Simulation summary

[SevenNet-l3i5 (machine-learned potential)] trigonal SrTiP₂O₈ (P-3): shear modulus (VRH average) = 20.32 GPa, modulus of elasticity (Hill average) = 52.38 GPa, Hill-averaged Poisson ratio = 0.289, polycrystalline longitudinal sound velocity = 4.487 km/s, v_t (polycrystal) = 2.445 km/s, θ_D from elastic constants = 343.1 K